DFT results

crystal	space group	case	method	remark	result
Al2La	Fd-3m	0.2 at.% excess La	r²SCAN + transition-state theory with r²SCAN vibrations	this method missed its lab check on diffusion in compounds; a lower path may exist	Arrhenius activation energy of the La net-transport diffusion coefficient (not the tracer one) at 300 °C 1.72 eV; log10 of the mass-transport (non-tracer) diffusion coefficient of La in cm²/s at 100 °C -28.3; log10 of the mass-transport (non-tracer) diffusion coefficient of La in cm²/s at 300 °C -20.2; log10 of the mass-transport (non-tracer) diffusion coefficient of La in cm²/s at 400 °C -17.9; pre-exponential factor of the net-transport (not tracer) diffusion coefficient of La 9e-06 cm²/s; ΔV* for La diffusion (net transport, not tracer) 0.58 atomic volumes
lanthanum silicide LaSi2	No. 141	0.2 atomic percent excess silicon	r²SCAN + transition-state theory with r²SCAN vibrations	this method missed its lab check on diffusion in compounds; leaves out a mechanism that could be faster; a lower path may exist	Arrhenius activation energy of the c-axis mass-transport diffusion coefficient of La (not the tracer coefficient) at 300 °C 2.97 eV; log10 D_La (cm²/s) at 100 °C, ∥ c, net transport, not tracer -41.7; log10 D_La (cm²/s) at 300 °C, ∥ c, net transport, not tracer -27.6; log10 D_La (cm²/s) at 400 °C, ∥ c, net transport, not tracer -23.8; D0,c(La), net-transport diffusivity, not tracer 0.03 cm²/s; activation volume of the non-tracer, net-transport diffusivity of La in the [001] direction 1.51 atomic volumes